DFT results

1. ZrSeS in P2/m: r2SCAN+D3(BJ) theoretical density 4.625 g/cm^3, average nearest-neighbor distance 2.605 Å, a-axis length 6.045 Å, b 3.726 Å, unit-cell parameter c 6.449 Å, angle β between the conventional lattice vectors a and c 91.11 degrees
2. NiVCaSb2 in F222: r2SCAN theoretical density 5.936 g/cm^3, average nearest-neighbor distance 2.750 Å, mean interatomic distance between calcium and its 20 nearest neighbouring atoms 3.690 Å
3. ordered ZrS0.5Te1.25Se0.25 in P1: r2SCAN+D3(BJ) theoretical density 5.532 g/cm^3, average nearest-neighbor distance 2.708 Å, a-axis length 7.590 Å, b 7.720 Å, unit-cell parameter c 7.755 Å, mean interatomic distance between selenium and its 3 nearest neighbouring atoms 2.679 Å
4. ordered Mg0.75Cd0.25ZnZr in I4mm: r2SCAN theoretical density 5.797 g/cm^3, average nearest-neighbor distance 2.850 Å, a-axis length 4.413 Å, unit-cell parameter c 23.88 Å, mean interatomic distance between magnesium and its 12 nearest neighbouring atoms 3.020 Å, mean interatomic distance between cadmium and its 12 nearest neighbouring atoms 3.022 Å
5. MoSnO4 in P213, +1.5% biaxial strain in the (001) plane: r2SCAN theoretical density 4.587 g/cm^3, average nearest-neighbor distance 1.831 Å, distance from oxygen to the closest atom in its first coordination shell 1.744 Å, longest O–X distance (X = first-shell neighbor) 1.778 Å, strain along the (001) plane normal -0.490 %
6. PtNbHfSe6 in P3m1: r2SCAN+rVV10 theoretical density 7.500 g/cm^3, average nearest-neighbor distance 2.594 Å, a-axis length 3.656 Å, unit-cell parameter c 17.98 Å, mean distance d_avg of the 6 nearest atoms from the Nb site 2.634 Å
7. Pt3Au5 in P4/mmm: r2SCAN theoretical density 19.64 g/cm^3, average nearest-neighbor distance 2.850 Å, a-axis length 2.851 Å, unit-cell parameter c 16.33 Å, mean distance d_avg of the 12 nearest atoms from the Au site 2.871 Å
8. boron phosphide in P-6m2: r2SCAN theoretical density 3.341 g/cm^3, average nearest-neighbor distance 2.183 Å, a-axis length 3.031 Å, unit-cell parameter c 2.610 Å, minimum B–neighbor distance d_min 2.183 Å [observed: BP (sphalerite, F-43m): density 2.9 g/cm³ (low-temperature form)]
9. Al3ScO6 in P-6m2: HSE06 theoretical density 3.652 g/cm^3, average nearest-neighbor distance 1.920 Å, a-axis length 3.152 Å, unit-cell parameter c 11.72 Å, average distance from the Al site to its first coordination shell 1.978 Å
10. Zn3HfLi2 in P4/mmm: r2SCAN theoretical density 6.979 g/cm^3, average nearest-neighbor distance 2.681 Å, a-axis length 3.044 Å, unit-cell parameter c 9.976 Å, mean distance d_avg of the 14 nearest atoms from the Li site 2.851 Å
11. Sc2EuO4I in P4/mmm: PBEsol theoretical density 5.623 g/cm^3, average nearest-neighbor distance 2.263 Å, a-axis length 3.788 Å, unit-cell parameter c 8.907 Å, mean distance d_avg of the 4 nearest atoms from the Sc site 2.035 Å
12. W3V in P4/mmm: r2SCAN theoretical density 16.37 g/cm^3, average nearest-neighbor distance 2.708 Å, a-axis length 4.419 Å, unit-cell parameter c 3.130 Å, mean distance d_avg of the 8 nearest atoms from the V site 2.708 Å
13. NaScS2 in R-3m: r2SCAN theoretical density 2.733 g/cm^3, average nearest-neighbor distance 2.662 Å, a-axis length 3.760 Å, unit-cell parameter c 19.65 Å, mean distance d_avg of the 6 nearest atoms from the Na site 2.849 Å [observed: a = 3.751, c = 19.744 Å (α-NaFeO2 type)]
14. ordered In0.5Al0.5Sb0.25As0.75 in P-4m2: HSE06 theoretical density 4.847 g/cm^3, average nearest-neighbor distance 2.568 Å, a-axis length 4.242 Å, unit-cell parameter c 11.99 Å, mean distance d_avg of the 4 nearest atoms from the Sb site 2.761 Å
15. Al2IrY in Cmcm: r2SCAN theoretical density 7.303 g/cm^3, average nearest-neighbor distance 2.620 Å, a-axis length 4.167 Å, b 10.25 Å, unit-cell parameter c 7.132 Å, mean distance d_avg of the 9 nearest atoms from the Ir site 2.707 Å
16. strontium aluminum niobate in P4/mmm: HSE06 theoretical density 5.432 g/cm^3, average nearest-neighbor distance 2.079 Å, a-axis length 3.919 Å, unit-cell parameter c 7.786 Å, mean distance d_avg of the 11 nearest atoms from the Sr site 2.757 Å
17. RhAuMnHf in F-43m: r2SCAN theoretical density 13.11 g/cm^3, average nearest-neighbor distance 2.799 Å, a-axis length 6.464 Å, mean distance d_avg of the 8 nearest atoms from the Au site 2.799 Å
18. RbCu4S3 in P4/mmm: r2SCAN theoretical density 5.036 g/cm^3, average nearest-neighbor distance 2.456 Å, a-axis length 3.894 Å, unit-cell parameter c 9.477 Å, mean distance d_avg of the 20 nearest atoms from the Rb site 3.678 Å [observed: density 4.975 g/cm³ (tetragonal, X-ray density), a = 3.928, c = 9.43 Å (KCu4S3 type, single crystal, X-ray diffraction)]
19. TlNiCoMn in F-43m: r2SCAN theoretical density 11.08 g/cm^3, average nearest-neighbor distance 2.637 Å, a-axis length 6.091 Å, mean distance d_avg of the 8 nearest atoms from the Tl site 2.637 Å
20. SnInPd in P63mc: r2SCAN theoretical density 8.418 g/cm^3, average nearest-neighbor distance 2.740 Å, a-axis length 4.396 Å, unit-cell parameter c 8.013 Å, mean distance d_avg of the 7 nearest atoms from the Pd site 2.764 Å
21. CaTiZnGa in F-43m: r2SCAN theoretical density 4.763 g/cm^3, average nearest-neighbor distance 2.934 Å, a-axis length 6.775 Å, mean distance d_avg of the 8 nearest atoms from the Ti site 2.934 Å
22. NbW2Ta2 in I4mm: r2SCAN theoretical density 16.04 g/cm^3, average nearest-neighbor distance 2.780 Å, a-axis length 3.238 Å, unit-cell parameter c 16.25 Å, mean distance d_avg of the 8 nearest atoms from the Nb site 2.824 Å
23. V5Zr in Cmmm: PBEsol theoretical density 6.649 g/cm^3, average nearest-neighbor distance 2.518 Å, a-axis length 4.360 Å, b 13.02 Å, unit-cell parameter c 3.043 Å, mean distance d_avg of the 14 nearest atoms from the Zr site 2.889 Å
24. Na2ThBr6 in P-31m: r2SCAN+D3(BJ) theoretical density 4.238 g/cm^3, average nearest-neighbor distance 2.874 Å, a-axis length 7.334 Å, unit-cell parameter c 6.371 Å, mean distance d_avg of the 6 nearest atoms from the Na site 2.953 Å